Computed values

cyclo[CCCHCHCH] adsorbed on Ru(10-11) by r2SCAN+rVV10//rev-vdW-DF2 (remark: the same calculation in rev-vdW-DF2 missed its lab check) => formation energy (against CH4(g) and H2(g)) 5.11 eV
N on O's site in amorphous Ga-Zn oxide (Ga:Zn = 2:1), at an O site originally bonded to Ga at 1.85 Å, Ga at 1.90 Å, Ga at 1.90 Å, Fermi level at the conduction band minimum, against ½N2 and ½O2 by HSE06 (relaxed in HSE06) (remark: a learned potential made the glass; not checked against measurements, and a related check on crystals missed; one site in one model) => formation energy (charge +1) 5.73 eV, formation energy (charge 0) 4.43 eV, formation energy (charge -1) 2.63 eV
interstitial H near the interface of Si3N4 on the polar faces of Al0.25Ga0.75N, 1.2 Å into the Al0.25Ga0.75N from interface 1, the metal face, (0001), of Al0.25Ga0.75N against Si3N4, bonded to 1 N at charge +1, bonded to 2 Al + 1 Ga at charge -1, Fermi level at the VBM of Al0.25Ga0.75N, against H2 molecules by r2SCAN meta-GGA (remark: one site in one model; its depth differs with its charge; not checked against measurements) => formation energy (charge -1) 4.43 eV
SiCl2I adsorbed on Si-terminated ZrSi2(021) (axes c < a < b) by RPBE//rev-vdW-DF2 (remark: the same calculation in rev-vdW-DF2 missed its lab check) => formation energy (against HCl(g), SiH4(g), HI(g) and H2(g)) -2.23 eV